PBE gives SiGe (R-3m) (-2% uniaxial strain along [11-20]) a lowest optical phonon frequency at Γ (imaginary shown as negative) of 75.44 1/cm.
Measurements on unstrained ScN (Fm-3m) find a band gap of 0.9 eV. PBE predicts that rocksalt scandium(III) nitride (Fm3̄m, no. 225) (ε_[110] = -0.8%, uniaxial) has a computed electronic band gap of 0.00 eV.
PBE gives ordered Ge₁.₅Si₁.₅N₄ (C2, no. 5) (ε_[100] = +0.5%, uniaxial) a V/N of 10.7 Å3/atom.
PBEsol predicts that Ca2ZrTiO6 (P4/mmm) has a V/N of 12.6 Å3/atom.
LDA predicts that ReSTe (R3m, no. 160) (+2% (0001) biaxial strain) has a near-Fermi-level density of states (DOS, window half-width ≈ 0.2 eV) of 0.897 states/eV per atom and a mean Fermi velocity ⟨vF⟩ of 2.581 10⁵ m/s.
LDA gives PbSe (Cmcm) (+2.4% uniaxial strain along [100]) (remark: without LO-TO splitting) a highest Γ-point phonon frequency of 148 1/cm.
PBEsol gives HfTaNbN₃ (P2₁/m, no. 11) (ε_[100] = -2.4%, uniaxial) a unit-cell parameter a of 5.377 angstrom, a length of lattice vector b of 3.108 angstrom, a c of 7.691 angstrom, a calculated density of 12.77 g cm⁻³, a nearest-neighbor distance averaged over all atoms of 2.170 angstrom and a smallest first-neighbour distance of tantalum of 2.128 angstrom.
r²SCAN+rVV10 predicts that tungsten(IV) sulfide (P6₃/mmc, no. 194) (ε_[11̄00] = +4.5%, uniaxial) has a total energy per atom referenced to zero strain of 25.11 meV/atom and a uniaxial stress σ (positive in tension) of 9.566 GPa.